{"compound": "C30H26CuN4O4", "space_group": "P-1", "method": "r2SCAN+rVV10 shifted to the HSE06 gap", "refractive index at long wavelengths": 1.74, "electronic permittivity": 3.04, "refractive index at 589 nm": 1.78, "birefringence at long wavelengths": 0.250, "birefringence at 589 nm": 0.277, "Abbe number": 28}